monoclinic Be8Cd8O15Se (space group C2)
functional: G0W0 with the Bethe-Salpeter equation (from r²SCAN)
calculated G0W0+BSE optical gap: 2.38 eV
calculated excitonic binding energy entering the optical bandgap: 0.18 eV

orthorhombic BaGe2O5 (space group Cmce)
functional: G0W0 with the Bethe-Salpeter equation (from r²SCAN)
calculated G0W0+BSE optical gap: 4.32 eV
lowest direct exciton energy (G0W0+BSE): 4.32 eV
calculated excitonic binding energy entering the optical bandgap: 0.32 eV

beta-Mo2HfO8 (space group C2/c)
functional: G0W0 with the Bethe-Salpeter equation (from r²SCAN)
calculated G0W0+BSE optical gap: 3.80 eV
lowest direct exciton energy (G0W0+BSE): 3.89 eV
calculated excitonic binding energy entering the optical bandgap: 1.04 eV

orthorhombic SnK2P2 (space group Ibam)
functional: G0W0 with the Bethe-Salpeter equation (from r²SCAN)
remark: estimated for the indirect exciton, with the direct one at 2.13 eV
calculated G0W0+BSE optical gap: 1.99 eV

cotunnite HfO2 (space group Pnma)
functional: G0W0 with the Bethe-Salpeter equation (from r²SCAN)
calculated G0W0+BSE optical gap: 5.08 eV
lowest direct exciton energy (G0W0+BSE): 5.08 eV
calculated excitonic binding energy entering the optical bandgap: 0.28 eV
observed: HfO2 (phase not stated): band gap = 5.6 eV

LiAlSi (space group F-43m)
functional: G0W0 with the Wannier-Mott model (from r²SCAN)
remark: estimated for the indirect exciton, with the direct one at 2.42 eV, and with the binding by the Wannier-Mott model
calculated G0W0+BSE optical gap: 0.65 eV

orthorhombic Bi2GeO5 (space group Cmc2_1)
functional: G0W0 with the Bethe-Salpeter equation (from r²SCAN)
calculated G0W0+BSE optical gap: 4.03 eV
lowest direct exciton energy (G0W0+BSE): 4.03 eV
calculated excitonic binding energy entering the optical bandgap: 0.27 eV
observed: Bi2GeO5 (orthorhombic, Cmc21): optical gap = 3.35 eV (powder, nanostructure, from absorption edge near 370 nm, nanosheet microflowers, UV-vis diffuse reflectance)

Li5TaO5 (space group C2/m)
functional: G0W0 with the Bethe-Salpeter equation (from r²SCAN)
remark: estimated for the indirect exciton, with the direct one at 5.41 eV
calculated G0W0+BSE optical gap: 5.19 eV